Computed values

Compound	Theory	Remark	Δ_rH(298 K) [eV]
reaction of Mo(PF3)6 vapor with 2 equiv of O3 gas yielding solid molybdenum and 6 equiv of POF3 gas	ωB97M(2) with measured sublimation enthalpies	the same calculation in ωB97M-V missed its lab check	-18.44